{"compound": "KIn2TiBr6", "space_group": "P-1", "method": "r2SCAN+U+rVV10", "Ti–Br nearest-neighbor distance [Å]": 2.55, "In–Br nearest-neighbor distance [Å]": 3.12, "K–Br nearest-neighbor distance [Å]": 3.19}
{"compound": "CaYIr6B4", "space_group": "Pmmm", "method": "r²SCAN", "Ir–B nearest-neighbor distance [Å]": 2.17, "first-neighbor distance r(Ca–Ca) [Å]": 2.94, "first-neighbor distance r(Y–Y) [Å]": 2.94}
{"compound": "KIn5Te8", "space_group": "C2/m", "method": "r2SCAN+rVV10", "In–Te nearest-neighbor distance [Å]": 2.74, "K–Te nearest-neighbor distance [Å]": 3.49}
{"compound": "CoRuGaSi", "space_group": "F-43m", "method": "r²SCAN", "Co–Ga nearest-neighbor distance [Å]": 2.50, "Co–Si nearest-neighbor distance [Å]": 2.50, "Ru–Ga nearest-neighbor distance [Å]": 2.50}
{"compound": "Ta14W", "space_group": "P4_2/mnm", "method": "r²SCAN", "first-neighbor distance r(Ta–Ta) [Å]": 2.65, "Ta–W nearest-neighbor distance [Å]": 2.72}
{"compound": "NaCd(BF4)F2", "space_group": "C2", "method": "r²SCAN", "B–F nearest-neighbor distance [Å]": 1.38, "Cd–F nearest-neighbor distance [Å]": 2.20, "Na–F nearest-neighbor distance [Å]": 2.27}
{"compound": "BaAg2Bi2", "space_group": "P4/nmm", "method": "r2SCAN+rVV10", "Ag–Bi nearest-neighbor distance [Å]": 2.78, "Ba–Bi nearest-neighbor distance [Å]": 3.69}
{"compound": "AuSn2Bi", "space_group": "R3m", "method": "r2SCAN+rVV10", "Au–Sn nearest-neighbor distance [Å]": 2.81, "Sn–Bi nearest-neighbor distance [Å]": 3.15}
{"compound": "Na2PtF6", "space_group": "P321", "method": "r²SCAN", "Pt–F nearest-neighbor distance [Å]": 1.94, "Na–F nearest-neighbor distance [Å]": 2.22}
{"compound": "K3(SeO4)F", "space_group": "I4/mcm", "method": "r²SCAN", "Se–O nearest-neighbor distance [Å]": 1.65, "K–F nearest-neighbor distance [Å]": 2.65}
{"compound": "(NH4)2SrFe(CN)6", "space_group": "P2_1/c", "method": "r2SCAN+rVV10", "N–H nearest-neighbor distance [Å]": 1.03, "C–N nearest-neighbor distance [Å]": 1.17, "Fe–C nearest-neighbor distance [Å]": 1.86, "Sr–N nearest-neighbor distance [Å]": 2.58}
{"compound": "RbTlPu2Cl8", "space_group": "P2/m", "method": "r2SCAN+rVV10", "Pu–Cl nearest-neighbor distance [Å]": 2.66, "Tl–Cl nearest-neighbor distance [Å]": 3.13, "Rb–Cl nearest-neighbor distance [Å]": 3.19}
{"compound": "ScHfIr6", "space_group": "P4/mmm", "method": "r²SCAN", "first-neighbor distance r(Ir–Ir) [Å]": 2.77, "Sc–Ir nearest-neighbor distance [Å]": 2.77, "Hf–Ir nearest-neighbor distance [Å]": 2.78}
{"compound": "Dy2O2Te", "space_group": "I4/mmm", "method": "r²SCAN", "Dy–O nearest-neighbor distance [Å]": 2.24, "Dy–Te nearest-neighbor distance [Å]": 3.43}
{"compound": "La4Rh12B3As", "space_group": "Im-3m", "method": "r²SCAN", "Rh–B nearest-neighbor distance [Å]": 2.01, "Rh–As nearest-neighbor distance [Å]": 2.34, "La–Rh nearest-neighbor distance [Å]": 3.07}
{"compound": "Na3NdTb2S6", "space_group": "C2/m", "method": "r²SCAN", "Tb–S nearest-neighbor distance [Å]": 2.77, "Nd–S nearest-neighbor distance [Å]": 2.83, "Na–S nearest-neighbor distance [Å]": 2.89}
{"compound": "LiRuSn4", "space_group": "I4/mcm", "method": "r²SCAN", "Li–Ru nearest-neighbor distance [Å]": 2.79, "Ru–Sn nearest-neighbor distance [Å]": 2.80}
{"compound": "W5Pt3", "space_group": "Cmmm", "method": "r²SCAN", "first-neighbor distance r(Pt–Pt) [Å]": 2.74, "first-neighbor distance r(W–W) [Å]": 2.76, "W–Pt nearest-neighbor distance [Å]": 2.79}
{"compound": "MgTi", "space_group": "Cmme", "method": "r²SCAN", "first-neighbor distance r(Ti–Ti) [Å]": 2.80, "first-neighbor distance r(Mg–Mg) [Å]": 2.88}
{"compound": "Ba6RhSb2", "space_group": "P-62m", "method": "r2SCAN+rVV10", "Ba–Rh nearest-neighbor distance [Å]": 3.24, "Ba–Sb nearest-neighbor distance [Å]": 3.53}
{"compound": "LaAu2", "space_group": "P6/mmm", "method": "r²SCAN", "first-neighbor distance r(Au–Au) [Å]": 2.75, "La–Au nearest-neighbor distance [Å]": 3.32}
{"compound": "CrCo2Ni", "space_group": "P4/mmm", "method": "r²SCAN", "first-neighbor distance r(Co–Co) [Å]": 2.47, "Cr–Ni nearest-neighbor distance [Å]": 2.47}
{"compound": "ScTi2", "space_group": "Cmcm", "method": "r²SCAN", "first-neighbor distance r(Ti–Ti) [Å]": 2.84, "Sc–Ti nearest-neighbor distance [Å]": 3.05}
{"compound": "La2Pd3AgZn4", "space_group": "P-4m2", "method": "r²SCAN", "Pd–Zn nearest-neighbor distance [Å]": 2.53, "Ag–Zn nearest-neighbor distance [Å]": 2.57, "La–Pd nearest-neighbor distance [Å]": 3.26}
{"compound": "NpBe13", "space_group": "Fm-3c", "method": "r²SCAN", "first-neighbor distance r(Be–Be) [Å]": 2.15, "Np–Be nearest-neighbor distance [Å]": 3.01}
{"compound": "AgMoSbO6", "space_group": "P-31c", "method": "r²SCAN", "Mo–O nearest-neighbor distance [Å]": 1.93, "Sb–O nearest-neighbor distance [Å]": 1.99, "Ag–O nearest-neighbor distance [Å]": 2.46}
{"compound": "EuPt2H6", "space_group": "P4/mmm", "method": "r²SCAN", "Pt–H nearest-neighbor distance [Å]": 1.71, "Eu–H nearest-neighbor distance [Å]": 2.59}
{"compound": "C4H10Hg2O6P2", "space_group": "P21/c", "method": "r2SCAN+rVV10", "H–O nearest-neighbor distance [Å]": 1.01, "H–C nearest-neighbor distance [Å]": 1.09, "P–O nearest-neighbor distance [Å]": 1.51, "Hg–O nearest-neighbor distance [Å]": 2.12}
{"compound": "Sc4RuRh", "space_group": "P4/mmm", "method": "r²SCAN", "Sc–Ru nearest-neighbor distance [Å]": 2.74, "Sc–Rh nearest-neighbor distance [Å]": 2.77}
{"compound": "Bi2MgZrO6", "space_group": "R3", "method": "r²SCAN", "Zr–O nearest-neighbor distance [Å]": 2.03, "Mg–O nearest-neighbor distance [Å]": 2.07, "Bi–O nearest-neighbor distance [Å]": 2.24}
{"compound": "SrYAuTe2S", "space_group": "Cmcm", "method": "r2SCAN+rVV10", "Au–S nearest-neighbor distance [Å]": 2.56, "Au–Te nearest-neighbor distance [Å]": 2.75, "Y–S nearest-neighbor distance [Å]": 2.86, "Sr–S nearest-neighbor distance [Å]": 3.05}
{"compound": "CaLaIrZn", "space_group": "Amm2", "method": "r²SCAN", "Ir–Zn nearest-neighbor distance [Å]": 2.60, "La–Ir nearest-neighbor distance [Å]": 3.02, "Ca–Zn nearest-neighbor distance [Å]": 3.07}